Task: estimate the RPBE result for interfacial Si in the Mo(110)/N-TaN(0001) coincidence interface (N-terminated TaN, WC structure type) (area per solute 1.05 nm², supercell with 15:14 surface cells, rotation angle 0.4°, in-plane strains in TaN of 1.4% and -0.7%) (remark: the same calculation in r2SCAN missed its lab check; an idealized interface, with no sites tried inside the TaN; the fracture surfaces are metastable).
Answer: Rice-Wang change in the work of separation per solute atom (negative if embrittling) (solute on the TaN fracture surface) -0.70 eV

Task: estimate the RPBE result for Zr at the Mo(110)/β-Si3N4(0001) coincidence interface (area per solute 1.05 nm², supercell with 15:2 surface cells, rotation angle 19.5°, in-plane strains in Si3N4 of 3.6% and 1.5%) (remark: the same calculation in r2SCAN missed its lab check; an idealized interface, with no sites tried inside the Si3N4; the fracture surfaces are metastable).
Answer: Rice-Wang change in the work of separation per solute atom (negative if embrittling) (solute on the Mo fracture surface) 0.47 eV

Task: estimate the RPBE result for interstitial H atom at the (113) twin interface of TiSi2 (C54) (one solute per 0.72 nm² of boundary, lattice parameters ordered a < b < c) (remark: not checked against measurements; the fracture surfaces are metastable; the host has moments that may be an artifact).
Answer: Rice-Wang change in the work of separation per solute atom (negative if embrittling) (solute at its most stable site on either fracture surface) -0.99 eV

Q: What does r2SCAN meta-GGA give for Zr at the fcc Cu Σ27(115)[1-10] symmetric tilt grain boundary (1 solute atom per 1.00 nm²) (remark: only its sign was checked against measurements)?
A: The Rice-Wang change in the work of separation per solute atom (negative if embrittling) (solute at its most stable site on either fracture surface) is 0.30 eV and the change in the work of separation per area (solute at its most stable site on either fracture surface) is 0.05 J/m².

Task: estimate the DFT (PBEsol) result for Mn on the Al site at the coincidence interface between IrAl(110) and Ta-terminated TaN(0001) in the WC structure (area per solute 1.14 nm², supercell with 9:16 surface cells, rotation angle 5.9°, in-plane strains in TaN of -0.4% and -4.2%) (remark: the same calculation in r2SCAN missed its lab check; an idealized interface, with no sites tried inside the TaN; the conductor would break within itself first).
Answer: Rice-Wang change in the work of separation per solute atom (negative if embrittling) (solute on the TaN fracture surface) 3.44 eV

Q: What does RPBE give for Mo at the coincidence-site interface formed by Ir(111) and wurtzite-type AlN(000-1) with N termination (area per solute 0.77 nm², supercell with 4:3 surface cells, rotation angle 30°, in-plane strains in AlN of 1% and 1%) (remark: the same calculation in r2SCAN missed its lab check; an idealized interface, with no sites tried inside the AlN; the fracture surfaces are metastable)?
A: The Rice-Wang change in the work of separation per solute atom (negative if embrittling) (solute on the Ir fracture surface) is -0.15 eV.

Q: What does r2SCAN meta-GGA give for Sb segregant at the N-terminated Cu(111)/TiN(111) coincidence interface (area per solute 0.66 nm², supercell with 4:3 surface cells, rotation angle 30°, in-plane strains in TiN of -2.4% and -2.4%) (remark: this method missed its lab check; an idealized interface, with no sites tried inside the TiN)?
A: The Rice-Wang change in the work of separation per solute atom (negative if embrittling) (solute on the TiN fracture surface) is -2.29 eV and the change in the work of separation per area (solute on the TiN fracture surface) is -0.55 J/m².

Q: What does DFT (PBEsol) give for a Ta_Ni substitutional defect at the Σ9 (221)[1-10] symmetric tilt GB in NiAl (CsCl type) (1 solute atom per 0.74 nm²) (remark: not checked against measurements; may depend strongly on the coverage; the cut leaves faces that lie above the crystal's plain ones)?
A: The Rice-Wang change in the work of separation per solute atom (negative if embrittling) (solute left where the cleavage finds it) is 0.29 eV.